{"compound": "tetragonal Zr2CrPt9", "space_group": "P4/mmm", "method": "r2SCAN", "stiffness matrix element C11 [GPa]": 331, "stiffness matrix element C12 [GPa]": 188, "stiffness matrix element C13 [GPa]": 186, "stiffness matrix element C33 [GPa]": 333, "stiffness matrix element C44 [GPa]": 120, "stiffness matrix element C66 [GPa]": 125}
{"compound": "rhombohedral RbAsF6", "space_group": "R-3", "method": "r2SCAN", "B/G": 1.90, "vl [km s⁻¹]": 2.88, "speed of sound (transverse waves) [km s⁻¹]": 1.60, "Debye velocity [km s⁻¹]": 1.78, "ΘD [K]": 215, "amorphous limit of the lattice thermal conductivity [W/m-K]": 0.56}
{"compound": "tetragonal LaRhAl6", "space_group": "P4/mmm", "method": "r2SCAN", "electronic DOS at the Fermi energy [per eV per atom]": 0.28}
{"compound": "rhombohedral TlAg2MoCl6", "space_group": "R-3", "method": "r2SCAN+U+rVV10", "density of states effective mass for electrons [mₑ]": 2.9, "effective density of states at the conduction band edge at 300 K [per cm³]": 1.2e+20, "energy difference from the first conduction band to the next with the same spin [eV]": 0.02, "valence-band hole effective mass [mₑ]": 6.0, "hole density-of-states effective mass [mₑ]": 8.0, "effective valence band density of states (300 K) [per cm³]": 5.7e+20}